DFT results

1. wurtzite ZnO with S on 2.08% of the anion sites, stress-free, Zn48O47S cell: r2SCAN+rVV10 volume per cation site 23.66 Å³, c/a ratio 1.612, mean internal parameter u 0.3793
2. ligand detachment step on Al3Ta(110) with Al termination (Ta(CH3CH(CH2)CH3)F4* → TaF4* + CH3CH(CH2)CH3*): harmonic transition-state theory on optB88-vdW//rev-vdW-DF2 (remark: the same calculation in rev-vdW-DF2 missed its lab check on barriers; the barrier may be too low, as DFT didn't follow the whole path) log10 of the forward rate constant in s⁻¹ (200 °C) 7.4, log10 of the forward rate constant in s⁻¹ (300 °C) 8.3, log10 of the forward rate constant in s⁻¹ (400 °C) 9.0, log10 of the backward rate constant in s⁻¹ (300 °C, per site at unit coverages) 5.4
3. SiBr3CH3 adsorbed on the Si-terminated (112) surface of tetragonal MoSi2: RPBE//rev-vdW-DF2 (remark: the same calculation in rev-vdW-DF2 missed its lab check) adsorption energy (negative if bound) 0.22 eV, formation energy (against CH4(g), SiH4(g), HBr(g) and H2(g)) -1.65 eV
4. amorphous In-Ga-Zn-O (In:Ga:Zn = 2:1:2), O atom (bonded to 2 Ga and 1 Zn; 2.77 Å from the defect) at an O vacancy holding one H (charge -1; as H on metal; the missing O was bonded to 2 Ga and 1 Zn; nearest metals Zn at 1.7 Å, Ga at 1.8 Å, Ga at 2.6 Å, Zn at 2.9 Å and In at 3.2 Å): LAK on r2SCAN geometries (remark: such values missed their lab check; a learned potential made the glass; it may ionize in a larger cell; metals trap two of the electrons, and in HSE06 such forms are almost never as stable as charge +1; includes a lasting rearrangement of the glass) quadrupole coupling C_Q of ¹⁷O 4.49 MHz
5. one K atom on suspended single-layer 1H-WSe2 with one O substituting for Se on the upper side, initial adsorption site, atom arriving from below: r2SCAN+rVV10 Bader charge of K 0.90 e, shortest K-Se distance 3.18 Å
6. scandium ruthenium carbide (ScRu3C) (Pm-3m, #221), r²SCAN geometry: HSE06 + Boltzmann transport with a constant mean free path (remark: not checked against measurements) transverse orbital magnetoresistance Δρ/ρ (averaged over three axes, with field times mean free path at 100 T nm) 0.41 %, transverse orbital magnetoresistance Δρ/ρ (averaged over three axes, with field times mean free path at 1000 T nm) 23 %, longitudinal orbital magnetoresistance Δρ/ρ (averaged over three axes, with field times mean free path at 100 T nm) 0.040 %, longitudinal orbital magnetoresistance Δρ/ρ (averaged over three axes, with field times mean free path at 1000 T nm) 0.83 %
7. bcc W(110) with a flat, clean surface, 114 Å² surface cell: PBEsol + Boltzmann transport (remark: the same calculation in r2SCAN missed its lab check) diffuseness 1 - p of electron scattering (share of drift momentum lost, 0 if specular) 0.060, added resistivity times thickness per surface of a thick film (averaged over current directions) 0.80 μΩ cm nm, added resistivity times thickness per surface of a thick film (current along [001]) 0.61 μΩ cm nm, added resistivity times thickness per surface of a thick film (current along [1-10]) 0.99 μΩ cm nm, diffuseness 1 - p of electron scattering (share of drift momentum lost, 0 if specular) (before relaxation) 0.065, added resistivity times thickness per surface of a thick film (if it were fully diffuse) 13.42 μΩ cm nm
8. substitutional Si on an Ga site with added H near the amorphous Al2O3/amorphous InGa3Zn2O8 interface, distance from interface 1 into the amorphous InGa3Zn2O8: 2.0 Å: HISS (remark: one site in one model; the passivant doesn't stay bonded at the defect; its depth differs with its charge; not checked against measurements) binding energy (positive if bound) relative to a free H atom (Fermi level at the VBM of amorphous InGa3Zn2O8) 5.94 eV, binding energy (positive if bound) relative to a free H atom (Fermi level at mid-gap of amorphous InGa3Zn2O8) 4.03 eV